Compound	Space group	Method	Result
SrMgSbBr	R-3m	HSE06	calculated smallest direct gap 2.51 eV; calculated fundamental gap including spin–orbit effects 1.84 eV; calculated min. direct gap (incl. SOC) 2.30 eV
InVCl4	C2/c	r2SCAN+U+rVV10	calculated smallest direct gap 0.79 eV